Calculated properties

Formula & Functional & Remark & Result \\
\hline
grain-boundary diffusion of Cu along the (10$\bar{1}$2)[1$\bar{2}$10] symmetric tilt boundary of hcp Ru & r2SCAN & this method missed its lab check & E(substitutional Cu) − E(most stable Cu state there) 0.00 eV; relative energy of the substitutional Cu–vacancy pair on Ru sites, referenced to the most stable Cu state there 1.36 eV; interstitial or interstitialcy Cu defect energy, with the most stable Cu state there as zero 3.37 eV \\
Cu diffusion along the Σ5(210)[001] STGB in fcc Al & r2SCAN & this method missed its lab check & E(substitutional Cu) − E(most stable Cu state there) 0.28 eV; relative energy of the substitutional Cu–vacancy pair on Al sites, referenced to the most stable Cu state there 0.64 eV; interstitial or interstitialcy Cu defect energy, with the most stable Cu state there as zero 0.00 eV \\
Cu diffusion along the Σ5(310)[001] STGB in fcc Au & RPBE & the same calculation in r2SCAN missed its lab check & E(substitutional Cu) − E(most stable Cu state there) 0.00 eV; relative energy of the substitutional Cu–vacancy pair on Au sites, referenced to the most stable Cu state there 0.30 eV; interstitial or interstitialcy Cu defect energy, with the most stable Cu state there as zero 0.32 eV \\